Simulation summary

According to r²SCAN+rVV10, a (001) slab of tetragonal Bi₂Sr₄Te (I-42d) (remark: may be polar) has a surface energy σ of 0.71 J/m2.
At the DFT (r2SCAN) level, a (110) slab of tetragonal Ga₄InMg₂ (I4/mmm) shows a surface energy σ of 0.86 J/m2.
According to DFT (PBEsol), a (011) slab of orthorhombic Ba₂O₉Re₂ (P2₁2₁2₁) has a surface energy σ of 0.34 J/m2.
At the DFT (r2SCAN) level, a (001) slab of orthorhombic Ba₄Ga₂H₂Li₂P₄S₂Sr (Imm2) (remark: may be polar) shows a surface energy σ of 1.73 J/m2.
According to DFT (r2SCAN), a (21-30) slab of hexagonal AsGeMo₂ (P-6m2) has a surface energy σ of 1.96 J/m2.
At the DFT (r2SCAN) level, the (010) surface of KTlRe2O8 (P21) shows a surface energy σ of 0.15 J/m2.
According to DFT (r2SCAN), the (101) surface of Fe2Pd (Immm) has a surface energy σ of 1.99 J/m2.
According to r²SCAN+rVV10, a (010) slab of orthorhombic InTe₂Y₃ (Immm) has a surface energy σ of 0.73 J/m2.
At the r²SCAN+U level, a (021) slab of monoclinic InO₄W (C2/m) (remark: perhaps lowered by a distortion) shows a surface energy σ of 0.87 J/m2.
At the r²SCAN+rVV10 level, a (331) slab of half-Heusler NiSbTi shows a surface energy σ of 1.46 J/m2.
At the DFT (PBEsol) level, a (121) slab of orthorhombic copper ditelluride (CuTe₂) (Imm2) shows a surface energy σ of 0.12 J/m2.
At the DFT (PBEsol) level, a (110) slab of cubic Co₄Li₃Si₈ (Pm-3m) (no spin) shows a surface energy σ of 1.07 J/m2.
At the DFT (r2SCAN) level, a (001) slab of tetragonal CoNi (I4₁/amd) shows a surface energy σ of 2.53 J/m2.
According to r²SCAN+rVV10, a (15-3) slab of monoclinic AuIr₉Sb₁₀Sc₂Zr₈ (Cm) (remark: may be polar) has a surface energy σ of 1.90 J/m2.
At the DFT (PBEsol) level, the (11-20) surface of Ni3Be4Si2 (R3m) (no spin) shows a surface energy σ of 2.06 J/m2.
According to DFT (r2SCAN), the (10-13) surface of Sc2MoC2N (P63/mmc) has a surface energy σ of 2.01 J/m2.
According to r²SCAN+rVV10, the (0001) surface of HfGeSe3 (R3m) has a surface energy σ of 0.16 J/m2.
At the DFT (r2SCAN) level, a (001) slab of monoclinic CaNi₅O₁₀ (C2/m) shows a surface energy σ of 0.58 J/m2.
At the DFT (r2SCAN) level, a (211) slab of cubic Co₄InSc (F-43m) shows a surface energy σ of 1.97 J/m2.
According to DFT (r2SCAN), a (123) slab of tetragonal Al₂N₄SnZn (I-4) (remark: may be polar) has a surface energy σ of 2.49 J/m2.
At the DFT (r2SCAN) level, a (310) slab of cubic BiLaPd (F-43m) shows a surface energy σ of 0.94 J/m2.
At the DFT (r2SCAN) level, the (100) surface of Hf3TiPt4Sn4 (P-43m) (remark: may be polar) shows a surface energy σ of 1.99 J/m2.
At the DFT (r2SCAN) level, the (001) surface of CaPt2Be2 (I4/mmm) shows a surface energy σ of 1.23 J/m2.
According to DFT (r2SCAN), a (123) slab of orthorhombic Au₅Sc₆ (Immm) has a surface energy σ of 1.21 J/m2.